Calculated properties

r2SCAN with HSE06 band edges predicts that a Ru atom occupying a Ti lattice site in Pb₂ZrTiO₆ (lead zirconate titanate 50/50) in R3m, #160 has a unpaired electrons (charge -2) of 0.00.